Calculations on monoclinic Al2Cu2SSe3 (C2) with SevenNet-l3i5 (machine-learned potential) yield a G_Hill of 26.22 GPa, an E_Hill of 69.72 GPa and a Hill-averaged Poisson ratio of 0.330.
Calculations on tetragonal Hf2La2O5Se2 (I4/mmm) with MACE-MPA-0 (machine-learned potential) yield a G_Hill of 49.27 GPa, an E_Hill of 126.7 GPa, an elastic stiffness coefficient c11 of 197.1 GPa, an elastic stiffness coefficient c12 of 72.31 GPa, an elastic stiffness coefficient c13 of 60.68 GPa and an elastic stiffness coefficient c33 of 128.5 GPa.